DFT results

PBEsol predicts that the (110) surface of Co4Ga3Ge (P4/mmm) (10.0 Å slab) has a surface energy per unit area of 1.40 J/m2. LDA gives Hf substituting for Ta in TiTa2 (I4/mmm) (1 in 18) a DOS near EF (about ±0.4 eV) of 1.583 states/eV per atom. r²SCAN predicts that MgCd2HgSe4 (Pmm2) has a theoretical widest gap in the density of states around EF of 0.935 eV and a theoretical energy of the lowest unoccupied state relative to the highest occupied state of 0.935 eV. r²SCAN+SOC gives the (100) surface of RuCu5 (C2/m) (15.4 Å slab) an electron work function of 4.74 eV. r²SCAN gives the (100) surface of Nb5Bi (Cmmm) (6.9 Å slab) a surface energy per unit area of 1.86 J/m2. HSE06 predicts that ScSi2NbO8 (I-4) has a theoretical widest gap in the density of states around EF of 4.388 eV and a theoretical energy of the lowest unoccupied state relative to the highest occupied state of 4.388 eV. r²SCAN predicts that Bi substituting for Si in La2SiO5 (P21/c) (1 in 4) has a theoretical widest gap in the density of states around EF of 2.909 eV and a theoretical energy of the lowest unoccupied state relative to the highest occupied state of 0.978 eV. In experiments on La2SiO5 (P21/c), the optical gap is 4.94 eV (undoped, indirect-allowed Tauc plot, diffuse reflectance). AM05 predicts that Ca at the Hf position (Ca(Hf)) in Co2HfSi2 (I4/mmm) (site fraction 1/5) has a DOS near EF (about ±0.4 eV) of 0.568 states/eV per atom.